Calculated properties

Task: estimate the r2SCAN and HSE06 result for GdLuO₃ in Pnma.
Answer: wavenumber ν̃ of the most intense IR line 340 1/cm, maximum IR mode intensity 738 km/mol, total infrared intensity 4296 km/mol and ω_LO,max 644 1/cm

Task: estimate the r2SCAN+U result for CoCO3 in Pnma.
Answer: average self-force constant of Co 163 N/m, average self-force constant of C 890 N/m and average self-force constant of O 405 N/m

Task: estimate the DFT-r2SCAN result for ordered Hg₀.₅Zn₀.₅S in Pna2₁ (remark: signs depend on the cell's orientation).
Answer: electronic contribution to the Pockels coefficient r33 3.13 pm/V, electronic contribution to the Pockels coefficient r23 -1.76 pm/V, electronic contribution to the Pockels coefficient r51 -1.23 pm/V, electronic contribution to the Pockels coefficient r42 -1.74 pm/V and electronic contribution to the Pockels coefficient r13 -1.28 pm/V

Q: What does HSE06 with spin–orbit coupling give for holes in hexagonal Na3Sb in P63/mmc?
A: The maximum S²σ/τ at 300 K is 7.4 ×10¹⁰ W/(m K² s), the maximum S²σ/τ at 600 K is 22 ×10¹⁰ W/(m K² s) and the maximum S²σ/τ at 900 K is 38 ×10¹⁰ W/(m K² s).